Computed values

With PBE, we obtain for the NH-bridged silicon dimer terminated by H2N (left) and Cl (right) a sum of the strain and steric energies of 0.31 eV per dimer and an ionisation energy of 4.61 eV.
Calculations on the F–Si–O–Si–H dimer structure under +1% strain with PBE yield a sum of the strain and steric energies of -0.01 eV per dimer and an ionisation energy of 5.55 eV.
With PBE, we obtain for the Si(O)(O)–Si dimer bearing H3CO on the left and SH on the right (+0.5% applied strain) a sum of the strain and steric energies of 0.64 eV per dimer.
With PBE, we obtain for the H2P–Si(O)(O)–CH2–Si–F surface dimer at a strain of −1% a sum of the strain and steric energies of 1.02 eV per dimer and an ionisation energy of 4.61 eV.
Calculations on the Cl-terminated Si dimer (one Cl per Si atom) with PBE yield a sum of the strain and steric energies of 0.13 eV per dimer.
With PBE, we obtain for H2N–Si(O)–O–Si–OH dimers at −1% strain a sum of the strain and steric energies of 0.30 eV per dimer and an ionisation energy of 4.36 eV.
With PBE, we obtain for HO–Si–O–Si(O)(O)–OCH3 dimers at +0.5% strain a sum of the strain and steric energies of -0.08 eV per dimer and an ionisation energy of 4.15 eV.
With PBE, we obtain for the H2N–Si(NH)–O–Si–F surface dimer under +0.5% strain a sum of the strain and steric energies of 0.52 eV per dimer and an ionisation energy of 4.37 eV.
With PBE, we obtain for the Si–O–Si(O) dimer terminated by H (left) and OCH3 (right) at +2% strain a sum of the strain and steric energies of 0.44 eV per dimer and an ionisation energy of 4.05 eV.
With PBE, we obtain for H3CO–Si–O–Si–OH dimers a sum of the strain and steric energies of -0.41 eV per dimer.
Calculations on Cl–Si(NH)–O–Si–OH dimers at +2% strain with PBE yield a sum of the strain and steric energies of 0.50 eV per dimer.
Calculations on the Cl–Si–Si–F dimer with O inserted into the dimer bond with PBE yield a sum of the strain and steric energies of 0.10 eV per dimer and an ionisation energy of 5.95 eV.
Calculations on the O-bridged Si dimer terminated by F (left) and CH3 (right) at a strain of +1% with PBE yield a sum of the strain and steric energies of 0.02 eV per dimer.
Calculations on NC–Si–NH–Si–CH3 dimers at −1% strain with PBE yield a sum of the strain and steric energies of 0.72 eV per dimer and an ionisation energy of 5.65 eV.
With PBE, we obtain for the H2N–Si–Si–OCH3 surface dimer under −0.5% strain a sum of the strain and steric energies of 0.16 eV per dimer and an ionisation energy of 3.71 eV.
With PBE, we obtain for the H2P–Si(O)(O)–Si–H surface dimer at +0.5% strain a sum of the strain and steric energies of 0.91 eV per dimer and an ionisation energy of 4.54 eV.
Calculations on the Si(NH)–Si dimer bearing H2N on the left and PH2 on the right (+2% applied strain) with PBE yield a sum of the strain and steric energies of 0.79 eV per dimer and an ionisation energy of 3.82 eV.
Calculations on Br–Si–CH2–Si–CH3 dimers at +1.5% strain with PBE yield a sum of the strain and steric energies of 1.09 eV per dimer and an ionisation energy of 4.72 eV.
Calculations on the H3C–Si(μ-NH)Si–OCH3 dimer structure strained by +1% with PBE yield a sum of the strain and steric energies of 0.46 eV per dimer and an ionisation energy of 3.46 eV.
Calculations on the Si–Si dimer with HO– on the left atom and –Cl on the right under +1% applied strain with PBE yield a sum of the strain and steric energies of 0.05 eV per dimer and an ionisation energy of 4.96 eV.
Calculations on H3C–Si–Si(O)(O)–F dimers at −0.5% strain with PBE yield a sum of the strain and steric energies of 0.75 eV per dimer and an ionisation energy of 4.84 eV.
Calculations on H–Si(NH)–O–Si(NH)–OCH3 dimers at −1% strain with PBE yield a sum of the strain and steric energies of 2.01 eV per dimer and an ionisation energy of 3.63 eV.
With PBE, we obtain for HO–Si–NH–Si–NH2 dimers at −2% strain a sum of the strain and steric energies of 0.11 eV per dimer.
Calculations on the H–Si(O)(O)–O–Si–Br dimer (ε = +0.5%) with PBE yield a sum of the strain and steric energies of 0.51 eV per dimer.